First-principles data

With r²SCAN, we obtain for SrPtIn2 (space group Cmcm) a bulk modulus of 60 GPa.
With r2SCAN+rVV10, we obtain for Ba2Rh3PdBi4 (space group P-4m2) an interband ε2 (0.5 eV) of 56, an interband ε2 (0.75 eV) of 46, an interband ε2 (1 eV) of 30, an interband ε2 (1.25 eV) of 22, an interband ε2 (1.5 eV) of 14 and an interband ε2 (2 eV) of 9.1.
With r²SCAN, we obtain for SrRuO3 (space group P6_3mc) a field gradient Vzz (Sr) of 2.05 ×10²¹ V/m², a field gradient's asymmetry (Sr) of 0.00, a quadrupole coupling size (Sr) of 15.1 MHz, a highest NQR line (Sr) of 2.52 MHz, a field gradient Vzz (Ru) of 10.3 ×10²¹ V/m² and a field gradient's asymmetry (Ru) of 0.00.
Calculations on C12H11IN2S (space group Cc) with r2SCAN+rVV10 shifted to the HSE06 gap yield an onset of direct absorption at 1 per μm of 4.07 eV, a theoretical onset above band gap of 0.18 eV, an onset of direct absorption at 10 per μm of 4.54 eV, a direct absorption at 589 nm of 0.00 per μm and an efficiency of an ideal solar cell 0.5 μm thick by direct absorption of 0.0 %.
Calculations on TmMoO4Br (space group P-1) with r²SCAN yield an electrons per atom (filled shells, Tm 5d) of 1.2, a band centre from the valence band top (filled shells, Tm 5d) of -3.92 eV, an electrons per atom (filled shells, Mo 4d) of 3.4, a band centre from the valence band top (filled shells, Mo 4d) of -5.42 eV, an electrons per atom (filled shells, O 2p) of 4.7 and a band centre from the valence band top (filled shells, O 2p) of -3.76 eV.
Calculations on Rb2GdYO4 (space group P-3m1) with r²SCAN yield an electron mass (in the ab plane) of 0.68 m_e and an electron mass (along c) of 0.96 m_e.
Calculations on BaSnS2 (space group Pm) with r2SCAN+rVV10 yield a nearest neighbours (Sn–S) of 2.47 Å and a nearest neighbours (Ba–S) of 3.13 Å.
Calculations on Cs6IBr5 (space group C2/m) with r2SCAN+rVV10 yield a formation energy of -1.97 eV/atom.
Calculations on Ca6Cu2Al (space group Immm) with r²SCAN yield a unscreened plasma energy of free electrons of 2.29 eV, a least unscreened plasma energy over polarisations of 1.73 eV, a lowest plasmon of 10.18 eV, a plasmonic quality −ε1/ε2 at 633 nm of 0.86, a sunlight absorbed by an opaque piece of 34 % and a daylight through a 10 nm film of 45 %.
Calculations on Rb5TlI6 (space group C2/m) with r2SCAN+rVV10 yield an energy above hull of 6 meV/atom, a cohesive energy of 2.81 eV/atom, a density of 4.06 g/cm³ and a formation energy with spin-orbit coupling of -1.514 eV/atom.
Calculations on Ni2Pt (space group I4_1/amd) with r²SCAN yield an electrons per atom (filled shells, Ni 3d) of 8.7, a band centre from the Fermi level (filled shells, Ni 3d) of -2.21 eV, an electrons per atom (filled shells, Pt 5d) of 9.0 and a band centre from the Fermi level (filled shells, Pt 5d) of -3.84 eV.
With HSE, we obtain for EuBe2P2 (space group P-3m1) a theoretical gap of one spin of 1.32 eV.
With HSE, we obtain for Na3V(BO3)(PO4) (space group P21/m) a theoretical band gap of 3.25 eV.
Calculations on Ba4GeP (space group P4/mmm) with r²SCAN (remark: metallic, and in good metals electrons carry most of the heat) yield a bulk over shear modulus of 2.22, a longitudinal sound speed of 3.11 km/s, a transverse sound speed of 1.65 km/s, a mean sound speed of 1.84 km/s, a Debye temperature of 160 K and a minimum lattice thermal conductivity of 0.30 W/(m K).
With r²SCAN, we obtain for CaCoIn5 (space group P4/mmm) a nearest neighbours (Co–In) of 2.71 Å and a nearest neighbours (Ca–In) of 3.24 Å.
Calculations on ZnInAlTe2Se2 (space group P1) with r2SCAN+rVV10 yield a formation energy of -0.67 eV/atom.
Calculations on C2H8BrN (space group C2/c) with r2SCAN+rVV10 yield a nearest neighbours (H–N) of 1.04 Å, a nearest neighbours (C–H) of 1.09 Å and a nearest neighbours (H–Br) of 2.22 Å.
With r²SCAN, we obtain for Y2RuGa3 (space group P6_3/mmc) an electrons per atom (filled shells, Y 4d) of 2.0, a band centre from the Fermi level (filled shells, Y 4d) of -2.25 eV, an electrons per atom (filled shells, Ru 4d) of 7.4, a band centre from the Fermi level (filled shells, Ru 4d) of -1.98 eV, an electrons per atom (filled shells, Ga 4s) of 1.0 and a band centre from the Fermi level (filled shells, Ga 4s) of -6.75 eV.
With r²SCAN, we obtain for TaNb2Mn (space group P4/mmm) a states at Fermi level with spin-orbit coupling of 1.06 per eV per atom and a cohesive energy with spin-orbit coupling of 5.81 eV/atom.
Calculations on NbIrGe (space group Pnma) with HSE yield a theoretical band gap with spin-orbit coupling of 0.00 eV.
Calculations on Ni8Sn (space group I4/mmm) with r²SCAN yield a nearest neighbours (Ni–Ni) of 2.41 Å and a nearest neighbours (Ni–Sn) of 2.58 Å.
With r²SCAN, we obtain for CuZn4Al (space group Fmmm) a plasma frequency of 6.06 eV, a rms Fermi velocity of 9.48 ×10⁵ m/s, a resistivity times mean free path of 13.7 ×10⁻¹⁶ Ω m², a lowest plasma frequency of 5.62 eV, a highest plasma frequency of 6.55 eV and a resistivity times mean free path along best axis of 11.9 ×10⁻¹⁶ Ω m².
Calculations on YCoRuGa2 (space group I-4m2) with r²SCAN yield a unscreened plasma energy of free electrons of 2.28 eV, a least unscreened plasma energy over polarisations of 1.72 eV, a lowest plasmon of 14.39 eV, a plasmonic quality −ε1/ε2 at 633 nm of 0.07, a sunlight absorbed by an opaque piece of 45 % and a daylight through a 10 nm film of 28 %.
With r²SCAN, we obtain for CuAg14Au (space group Amm2) a states at Fermi level with spin-orbit coupling of 0.23 per eV per atom.